DFT results

When HCHO on clean Cu(111) (not dissociated, surface concentration 1.14E14 cm-2) is calculated with r2SCAN+rVV10, the shortest interfacial O-Cu bond, adsorbate O to substrate Cu is 2.05 Å, the shortest interfacial C-Cu bond, adsorbate C to substrate Cu is 2.04 Å, the largest Δd(C-O) on adsorption is 0.139 Å and the largest Δd(C-H) on adsorption is -0.018 Å.